First-principles data

Cu2Pd2Sn (C2/m)
functional: HSE06
remark: doubtful: it includes the strain energy of another functional's geometry
E_f: -0.39 eV atom⁻¹

C2H6I5SeTa (Cmc21)
functional: HSE06+D3(BJ)
remark: doubtful: it includes the strain energy of another functional's geometry
E_f: -0.43 eV atom⁻¹

NbSe8W3 (Pmm2)
functional: rev-vdW-DF2
E_f: -0.63 eV atom⁻¹

CH2As4 (P1)
functional: RPA@r2SCAN
E_f: 0.35 eV atom⁻¹

FrRb2TaTe4 (P-42c), P222-type order, 33% pairs of dissimilar atoms
functional: optPBE-vdW
remark: doubtful: it includes the strain energy of another functional's geometry
E_f: -0.82 eV atom⁻¹

Ge2Mn2Sm (I4/mmm)
functional: SevenNet-0 (machine-learned potential)
E_f: -0.51 eV atom⁻¹

MgMoN2 (P63mc)
functional: PET-OMAD-S (machine-learned potential)
E_f: -0.72 eV atom⁻¹

Mg3NiAu2 (P4/mmm)
functional: r2SCAN
E_f: -0.44 eV atom⁻¹